DFT results

## ordered Zn0.5Hg0.5S [Cm, monoclinic], substitutional Cd on the Hg site (site 2 of 2), 1 in 9
HSE06@PBE results
calculated maximum gap around the Fermi energy: 1.607 eV
calculated energy gap between occupied and unoccupied states: 1.607 eV